{"compound": "Au2Cl2I2Pt", "space_group": "P-1", "method": "r2SCAN+rVV10", "volume [Å³/atom]": 27.6}